DFT results

Task: estimate the GGA-PBEsol result for Ag3Au(001) surface (Cmcm, orthorhombic) (d_slab = 7.1 Å).
Answer: surface energy per unit area 1.02 J/m2

Q: What does HSE06 hybrid DFT give for the (110) surface of Au5Zn4Ge (P4/mmm) (9.1 Å film) (remark: doubtful: it includes the strain energy of another functional's geometry)?
A: The surface energy per unit area is 0.65 J/m2.